Relaxed structures from a DFT study of Mo on Si's site at the 90° Shockley partial in Si (Fd-3m)

They can include metastable forms and reference structures, such as a clean host or a free molecule. Learned potentials proposed many of the starting structures, and made any amorphous part.

The defect in the dipole's cell (MoSi575), relaxed in r2SCAN:
576
Lattice="18.8433 -18.9121 -0.0004 21.0148 18.9121 -0.0003 0 0 15.3992" pbc="T T T"
Si 16.444 -13.005 0.037
Si 23.082 -12.993 0.043
Si 18.661 -12.212 0.033
Si 25.254 -12.157 0.038
Si 11.927 -9.868 0.024
Si 7.477 -6.663 0.046
Si 9.708 -5.793 0.043
Si 30.707 3.316 0.022
Si 30.717 5.751 0.025
Si 32.94 6.638 0.038
Si 26.255 9.052 0.002
Si 28.496 9.848 0.027
Si 21.754 12.209 0.031
Si 17.329 13.011 0.024
Si 23.97 12.995 0.043
Si 21.007 -16.155 0.094
Si 16.533 -15.365 0.07
Si 9.699 -3.375 0.065
Si 31.769 -2.86 0.085
Si 5.07 -2.751 0.102
Si 37.888 -0.4 0.139
Si 35.33 2.734 0.074
Si 8.65 2.902 0.128
Si 4.34 3.567 0.098
Si 17.223 15.359 0.066
Si 23.873 15.355 0.082
Si 19.403 16.162 0.074
Si 2.487 0.401 0.18
Si 35.593 0.376 0.172
Si 4.744 -0.394 0.253
Si 31.252 -0.599 0.471
Si 9.095 0.622 0.53
Si 11.366 0.633 1.423
Si 29.04 -0.617 1.544
Si 15.754 -0.393 1.698
Si 26.428 -3.594 1.832
Si 13.152 -3.475 1.824
Si 19.897 -3.542 1.84
Si 28.64 -2.907 1.816
Si 15.454 -2.74 1.823
Si 22.132 -2.737 1.839
Si 22.4 -0.386 1.794
Si 18.019 0.4 1.768
Si 24.649 0.408 1.765
Si 18.286 2.753 1.822
Si 24.963 2.751 1.848
Si 11.779 2.917 1.784
Si 20.525 3.549 1.838
Si 13.993 3.606 1.804
Si 14.051 5.947 1.842
Si 15.292 -9.846 1.925
Si 21.943 -9.848 1.919
Si 28.519 -9.795 1.871
Si 17.523 -9.059 1.916
Si 24.138 -9.041 1.912
Si 30.736 -6.785 1.87
Si 17.558 -6.695 1.878
Si 24.16 -6.698 1.877
Si 32.91 -5.966 1.942
Si 13.087 -5.858 1.877
Si 19.79 -5.902 1.874
Si 26.365 -5.929 1.858
Si 27.259 3.493 1.868
Si 20.629 5.909 1.871
Si 27.332 5.866 1.899
Si 29.598 6.606 1.945
Si 16.253 6.728 1.852
Si 22.863 6.697 1.884
Si 9.685 6.801 1.863
Si 29.613 9.017 1.949
Si 16.268 9.078 1.875
Si 22.897 9.061 1.918
Si 11.903 9.813 1.87
Si 25.129 9.844 1.931
Si 18.473 9.858 1.908
Si 18.434 12.21 1.941
Si 17.682 -16.15 2.002
Si 19.882 -15.356 2.006
Si 13.088 -13.028 1.969
Si 19.78 -13 1.964
Si 15.314 -12.217 1.958
Si 21.978 -12.203 1.961
Si 10.815 -9.036 1.951
Si 10.829 -6.628 1.956
Si 6.32 -5.892 1.977
Si 32.853 -3.637 1.994
Si 6.248 -3.518 2.014
Si 34.986 -2.763 2.011
Si 8.469 -2.651 2.026
Si 31.951 2.646 1.996
Si 5.439 2.768 2.034
Si 34.172 3.512 1.994
Si 7.567 3.662 2.04
Si 7.507 5.993 1.969
Si 25.107 12.215 1.963
Si 20.634 13.003 1.956
Si 20.529 15.359 1.992
Si 22.728 16.148 2.009
Si 1.394 -0.404 2.081
Si 38.989 0.401 2.057
Si 34.602 -0.42 2.161
Si 5.811 0.421 2.202
Si 32.32 0.311 2.311
Si 8.091 -0.311 2.388
Si 12.379 -0.301 3.421
Si 28.052 0.309 3.535
Si 25.759 -0.397 3.649
Si 14.675 0.412 3.597
Si 25.427 -2.74 3.749
Si 12.029 -2.646 3.741
Si 19.09 -0.396 3.709
Si 21.348 0.409 3.73
Si 14.999 2.759 3.723
Si 17.219 3.557 3.748
Si 10.774 3.761 3.736
Si 18.638 -9.844 3.847
Si 25.223 -9.825 3.842
Si 14.17 -9.052 3.846
Si 20.852 -9.049 3.84
Si 27.419 -9.049 3.799
Si 14.2 -6.67 3.808
Si 20.884 -6.69 3.804
Si 27.423 -6.73 3.786
Si 29.641 -6.053 3.785
Si 16.454 -5.903 3.799
Si 23.099 -5.887 3.798
Si 29.647 -3.751 3.756
Si 16.554 -3.538 3.757
Si 23.205 -3.53 3.765
Si 18.815 -2.748 3.762
Si 28.397 2.656 3.77
Si 21.608 2.761 3.766
Si 23.868 3.549 3.777
Si 17.314 5.92 3.783
Si 23.969 5.911 3.809
Si 10.779 6.066 3.777
Si 12.997 6.748 3.777
Si 19.536 6.702 3.799
Si 26.223 6.679 3.826
Si 12.999 9.068 3.798
Si 19.565 9.059 3.831
Si 15.198 9.836 3.821
Si 21.782 9.85 3.845
Si 21 -16.155 3.941
Si 16.554 -15.353 3.924
Si 16.455 -12.993 3.888
Si 23.079 -12.994 3.893
Si 18.67 -12.205 3.885
Si 25.252 -12.159 3.888
Si 11.931 -9.855 3.877
Si 7.478 -6.664 3.896
Si 9.708 -5.794 3.893
Si 9.699 -3.375 3.915
Si 31.778 -2.889 3.936
Si 5.066 -2.752 3.95
Si 35.359 2.753 3.93
Si 30.729 3.379 3.895
Si 4.335 3.565 3.946
Si 30.719 5.79 3.886
Si 32.95 6.658 3.89
Si 26.254 9.057 3.855
Si 28.497 9.846 3.877
Si 15.172 12.163 3.853
Si 21.749 12.21 3.878
Si 17.344 12.997 3.876
Si 23.967 12.994 3.892
Si 17.252 15.347 3.92
Si 23.869 15.355 3.93
Si 19.426 16.157 3.929
Si 37.957 -0.398 4.003
Si 2.474 0.399 4.016
Si 35.707 0.399 4.043
Si 8.648 2.898 3.978
Si 4.735 -0.395 4.095
Si 31.326 -0.614 4.307
Si 9.093 0.62 4.381
Si 11.363 0.632 5.276
Si 29.107 -0.606 5.381
Si 15.748 -0.392 5.55
Si 22.451 -0.386 5.646
Si 18.011 0.403 5.621
Si 24.73 0.399 5.616
Si 11.777 2.916 5.637
Si 28.519 -9.794 5.721
Si 30.734 -6.774 5.724
Si 17.563 -6.691 5.729
Si 24.168 -6.69 5.726
Si 13.086 -5.857 5.729
Si 19.796 -5.898 5.725
Si 26.374 -5.918 5.707
Si 26.444 -3.58 5.677
Si 13.151 -3.474 5.675
Si 19.907 -3.537 5.69
Si 28.661 -2.891 5.661
Si 15.451 -2.739 5.675
Si 22.146 -2.733 5.688
Si 24.981 2.748 5.692
Si 18.284 2.756 5.673
Si 27.276 3.483 5.697
Si 13.991 3.605 5.658
Si 20.524 3.552 5.694
Si 14.05 5.946 5.699
Si 20.628 5.912 5.723
Si 27.34 5.86 5.743
Si 16.253 6.725 5.721
Si 22.862 6.699 5.737
Si 9.684 6.802 5.714
Si 11.9 9.821 5.723
Si 13.097 -13.02 5.819
Si 19.785 -12.995 5.817
Si 15.322 -12.212 5.809
Si 21.983 -12.198 5.812
Si 15.297 -9.841 5.776
Si 21.947 -9.843 5.77
Si 17.528 -9.055 5.767
Si 10.816 -9.034 5.805
Si 24.144 -9.035 5.763
Si 10.829 -6.627 5.808
Si 32.926 -6 5.784
Si 6.318 -5.891 5.826
Si 32.882 -3.684 5.82
Si 31.972 2.658 5.845
Si 34.188 3.523 5.847
Si 7.506 5.994 5.819
Si 29.599 6.618 5.804
Si 29.612 9.025 5.805
Si 16.27 9.074 5.761
Si 22.895 9.063 5.769
Si 25.129 9.844 5.785
Si 18.475 9.854 5.763
Si 18.44 12.204 5.798
Si 25.105 12.215 5.815
Si 20.638 13 5.811
Si 17.692 -16.146 5.859
Si 19.889 -15.351 5.861
Si 6.245 -3.517 5.863
Si 35.003 -2.774 5.851
Si 8.467 -2.651 5.876
Si 1.422 -0.402 5.94
Si 39.035 0.409 5.92
Si 5.436 2.768 5.882
Si 7.565 3.662 5.889
Si 20.537 15.355 5.851
Si 22.734 16.148 5.864
Si 34.668 -0.424 5.986
Si 5.8 0.419 6.049
Si 32.412 0.328 6.098
Si 8.084 -0.312 6.237
Si 12.376 -0.303 7.272
Si 14.67 0.41 7.448
Si 25.847 -0.398 7.518
Si 28.181 0.31 7.457
Si 27.425 -9.039 7.649
Si 27.432 -6.719 7.634
Si 29.644 -6.021 7.64
Si 16.454 -5.904 7.648
Si 23.108 -5.88 7.649
Si 29.661 -3.713 7.614
Si 16.556 -3.539 7.606
Si 23.219 -3.523 7.613
Si 18.818 -2.747 7.609
Si 25.445 -2.731 7.597
Si 12.026 -2.647 7.591
Si 19.097 -0.395 7.551
Si 21.362 0.406 7.568
Si 28.414 2.662 7.605
Si 14.998 2.755 7.574
Si 21.618 2.758 7.615
Si 17.219 3.55 7.601
Si 23.884 3.54 7.626
Si 10.774 3.766 7.587
Si 17.319 5.909 7.639
Si 10.779 6.073 7.629
Si 12.996 6.759 7.629
Si 16.456 -12.996 7.74
Si 23.084 -12.99 7.744
Si 18.671 -12.204 7.737
Si 25.256 -12.153 7.739
Si 11.932 -9.861 7.729
Si 18.64 -9.844 7.698
Si 25.229 -9.819 7.692
Si 14.169 -9.056 7.697
Si 20.856 -9.046 7.691
Si 7.475 -6.659 7.747
Si 14.199 -6.672 7.658
Si 20.891 -6.687 7.654
Si 9.706 -5.792 7.744
Si 31.827 -2.929 7.748
Si 30.726 5.778 7.736
Si 23.972 5.904 7.658
Si 32.952 6.649 7.742
Si 19.537 6.703 7.652
Si 26.227 6.664 7.675
Si 26.256 9.048 7.706
Si 12.997 9.083 7.653
Si 19.568 9.061 7.686
Si 15.186 9.879 7.696
Si 21.784 9.851 7.698
Si 28.493 9.853 7.727
Si 15.148 12.224 7.749
Si 21.752 12.211 7.733
Si 17.343 12.996 7.728
Si 23.969 12.997 7.745
Si 21.008 -16.153 7.794
Si 16.552 -15.355 7.781
Si 9.697 -3.374 7.766
Si 5.069 -2.75 7.803
Si 37.979 -0.395 7.85
Si 35.356 2.743 7.785
Si 8.648 2.902 7.828
Si 30.732 3.357 7.753
Si 4.34 3.569 7.798
Si 17.248 15.341 7.774
Si 23.872 15.357 7.784
Si 19.422 16.157 7.783
Si 2.481 0.401 7.881
Si 35.737 0.399 7.881
Si 31.503 -0.65 8.049
Si 4.739 -0.393 7.954
Si 9.089 0.622 8.23
Si 11.36 0.632 9.124
Si 29.371 -0.552 9.32
Si 15.749 -0.394 9.396
Si 24.734 0.386 9.449
Si 26.48 -3.551 9.519
Si 13.151 -3.475 9.524
Si 19.906 -3.542 9.537
Si 28.693 -2.812 9.525
Si 15.451 -2.741 9.523
Si 22.146 -2.737 9.534
Si 22.449 -0.39 9.488
Si 18.012 0.399 9.464
Si 24.994 2.735 9.547
Si 18.287 2.75 9.522
Si 11.776 2.915 9.485
Si 27.3 3.455 9.546
Si 13.99 3.604 9.506
Si 20.525 3.551 9.538
Si 14.051 5.945 9.546
Si 15.284 -9.862 9.625
Si 21.954 -9.837 9.621
Si 28.525 -9.776 9.574
Si 17.518 -9.067 9.617
Si 24.152 -9.023 9.613
Si 17.557 -6.7 9.577
Si 24.184 -6.676 9.576
Si 30.738 -6.739 9.581
Si 13.086 -5.858 9.578
Si 19.792 -5.904 9.573
Si 26.393 -5.893 9.555
Si 27.342 5.843 9.599
Si 20.63 5.91 9.572
Si 29.592 6.623 9.639
Si 16.253 6.722 9.568
Si 22.864 6.698 9.584
Si 9.688 6.816 9.565
Si 16.271 9.071 9.606
Si 22.897 9.061 9.618
Si 11.903 9.848 9.576
Si 25.13 9.843 9.632
Si 18.474 9.858 9.615
Si 17.697 -16.148 9.71
Si 19.893 -15.35 9.711
Si 13.071 -13.073 9.67
Si 19.788 -12.994 9.668
Si 15.302 -12.241 9.659
Si 21.986 -12.193 9.663
Si 10.815 -9.034 9.653
Si 10.828 -6.627 9.657
Si 6.319 -5.89 9.678
Si 32.892 -5.871 9.684
Si 6.246 -3.516 9.716
Si 34.992 -2.779 9.702
Si 8.467 -2.649 9.727
Si 31.927 2.512 9.694
Si 5.441 2.772 9.734
Si 34.154 3.446 9.715
Si 7.569 3.668 9.741
Si 7.511 6.001 9.67
Si 29.61 9.03 9.651
Si 18.437 12.211 9.654
Si 25.107 12.215 9.665
Si 20.637 13.002 9.663
Si 20.535 15.358 9.704
Si 22.732 16.151 9.716
Si 32.792 -3.505 9.785
Si 1.41 -0.401 9.801
Si 34.74 -0.434 9.837
Si 39.014 0.404 9.791
Si 5.807 0.423 9.904
Si 32.466 0.143 9.973
Si 8.088 -0.31 10.089
Si 12.377 -0.302 11.119
Si 28.101 0.273 11.342
Si 14.672 0.409 11.295
Si 12.027 -2.646 11.44
Si 19.09 -0.399 11.395
Si 25.8 -0.443 11.359
Si 21.35 0.406 11.404
Si 14.998 2.755 11.422
Si 17.22 3.549 11.448
Si 10.775 3.766 11.436
Si 18.635 -9.85 11.546
Si 25.243 -9.799 11.541
Si 14.164 -9.063 11.545
Si 20.85 -9.052 11.539
Si 27.441 -9.002 11.498
Si 14.196 -6.678 11.507
Si 20.885 -6.693 11.502
Si 27.46 -6.668 11.486
Si 16.451 -5.908 11.497
Si 23.101 -5.891 11.496
Si 29.677 -5.939 11.492
Si 29.711 -3.6 11.469
Si 16.554 -3.542 11.454
Si 23.209 -3.537 11.461
Si 18.816 -2.751 11.456
Si 25.443 -2.772 11.451
Si 28.398 2.624 11.496
Si 21.615 2.757 11.459
Si 23.879 3.542 11.467
Si 17.319 5.908 11.486
Si 23.971 5.905 11.504
Si 10.78 6.072 11.476
Si 19.537 6.702 11.5
Si 26.226 6.667 11.52
Si 12.997 6.755 11.474
Si 12.998 9.078 11.494
Si 19.568 9.061 11.535
Si 15.186 9.874 11.531
Si 21.785 9.85 11.547
Si 21.01 -16.15 11.645
Si 16.554 -15.363 11.627
Si 16.449 -13.006 11.589
Si 23.09 -12.982 11.593
Si 18.665 -12.21 11.585
Si 25.264 -12.139 11.588
Si 11.925 -9.868 11.575
Si 7.476 -6.661 11.597
Si 9.707 -5.792 11.593
Si 9.698 -3.374 11.615
Si 31.66 -2.315 11.586
Si 35.364 2.719 11.635
Si 30.731 3.36 11.572
Si 4.344 3.574 11.648
Si 30.703 5.794 11.573
Si 32.943 6.637 11.587
Si 26.256 9.05 11.552
Si 28.495 9.85 11.578
Si 15.145 12.217 11.573
Si 21.753 12.21 11.582
Si 17.335 13.006 11.583
Si 23.969 12.996 11.594
Si 17.239 15.354 11.627
Si 23.871 15.357 11.635
Si 19.419 16.157 11.636
Si 5.068 -2.749 11.653
Si 37.951 -0.401 11.731
Si 2.481 0.403 11.733
Mo 30.716 0.51 11.674
Si 8.649 2.901 11.678
Si 4.74 -0.392 11.804
Si 35.689 0.374 11.791
Si 9.094 0.622 12.08
Si 11.364 0.632 12.974
Si 15.749 -0.394 13.245
Si 29.053 -0.58 13.285
Si 22.427 -0.391 13.321
Si 18.012 0.398 13.311
Si 24.698 0.394 13.287
Si 11.778 2.916 13.335
Si 28.524 -9.778 13.417
Si 30.733 -6.751 13.409
Si 17.554 -6.703 13.427
Si 24.166 -6.693 13.427
Si 13.085 -5.86 13.427
Si 19.789 -5.906 13.422
Si 26.37 -5.92 13.412
Si 32.864 -5.831 13.446
Si 26.439 -3.587 13.398
Si 13.151 -3.476 13.373
Si 19.901 -3.544 13.385
Si 32.758 -3.444 13.431
Si 28.642 -2.873 13.39
Si 15.452 -2.742 13.372
Si 22.141 -2.74 13.382
Si 18.287 2.749 13.369
Si 24.978 2.741 13.386
Si 20.525 3.55 13.385
Si 27.279 3.473 13.422
Si 13.992 3.604 13.354
Si 14.052 5.945 13.393
Si 20.63 5.909 13.42
Si 27.336 5.854 13.442
Si 16.254 6.723 13.414
Si 22.864 6.697 13.432
Si 9.688 6.815 13.41
Si 16.27 9.072 13.447
Si 11.904 9.839 13.413
Si 13.059 -13.076 13.516
Si 19.784 -12.998 13.516
Si 15.293 -12.246 13.506
Si 21.982 -12.199 13.511
Si 15.28 -9.866 13.474
Si 21.946 -9.845 13.469
Si 17.515 -9.071 13.465
Si 10.814 -9.037 13.502
Si 24.142 -9.035 13.462
Si 10.828 -6.629 13.505
Si 6.32 -5.89 13.527
Si 34.962 -2.756 13.547
Si 31.893 2.533 13.485
Si 34.138 3.443 13.524
Si 7.511 6.001 13.518
Si 29.593 6.611 13.504
Si 29.611 9.021 13.501
Si 22.898 9.061 13.466
Si 25.13 9.843 13.48
Si 18.473 9.859 13.463
Si 18.436 12.212 13.5
Si 25.108 12.215 13.513
Si 20.637 13.001 13.512
Si 17.692 -16.151 13.561
Si 19.889 -15.353 13.561
Si 6.248 -3.516 13.565
Si 8.469 -2.65 13.576
Si 39.017 0.404 13.644
Si 5.442 2.771 13.583
Si 7.57 3.667 13.589
Si 20.532 15.356 13.553
Si 22.731 16.149 13.565
Si 1.413 -0.403 13.653
Si 34.478 -0.441 13.661
Si 32.059 0.114 13.696
Si 5.809 0.423 13.752
Si 8.09 -0.31 13.938
Si 12.38 -0.303 14.97
Si 27.956 0.319 15.146
Si 14.676 0.409 15.146
Si 19.09 -0.397 15.244
Si 25.698 -0.403 15.228
Si 27.421 -9.048 15.349
Si 27.423 -6.73 15.337
Si 29.641 -6.053 15.338
Si 16.451 -5.906 15.346
Si 23.094 -5.892 15.347
Si 29.647 -3.753 15.312
Si 16.554 -3.541 15.303
Si 23.193 -3.537 15.317
Si 18.816 -2.75 15.306
Si 25.41 -2.749 15.306
Si 12.029 -2.647 15.29
Si 21.35 0.406 15.256
Si 14.999 2.755 15.271
Si 21.612 2.758 15.308
Si 17.222 3.546 15.296
Si 23.874 3.543 15.317
Si 10.775 3.767 15.285
Si 17.321 5.905 15.331
Si 10.78 6.074 15.323
Si 19.538 6.701 15.348
Si 12.998 6.757 15.321
Si 12.997 9.08 15.338
Si 18.632 -9.851 15.395
Si 25.224 -9.824 15.391
Si 14.164 -9.061 15.394
Si 20.847 -9.054 15.388
Si 14.197 -6.676 15.356
Si 20.88 -6.695 15.352
Si 28.367 2.648 15.35
Si 23.969 5.907 15.354
Si 26.223 6.671 15.371
Si 19.569 9.059 15.381
Si 21.785 9.849 15.395
Si 15.178 9.898 15.354
Si 15.13 12.253 15.37
